HISS run on α-quartz silica [P3_221, trigonal], vacancy-Zr pair (V_Si–Zr_Si), net spin 1 μB at charge -1 and 0 μB at charge -2 (remark: the same atoms are lower as another defect; it has rearranged away from the named sites; this method missed its lab check) finished: charge-state transition level (1-/2-) referenced to the VBM = 5.00 eV, charge-state transition level (1-/2-) under the CBM = 3.97 eV
r2SCAN on r2SCAN+rVV10 geometries run on hydroxylated monoclinic HfO2(-111) surface (2.3 terminal OH/nm², 2.3 bridging OH/nm²), surface O atom (bonded to 2 Hf, and to Ge of the adsorbate; 0.7 Å below the adsorbate-free surface's top heavy atom) beside reacted GeCl4 (split into Cl3Ge (on Hf and O) and Cl (on Hf)), coverage 0.76 per nm² (remark: other products may be lower) finished: Bader effective charge of oxygen in the ground state = -1.27 e, Bader charge on O in the core-hole state, including the charge of the hole = -0.78 e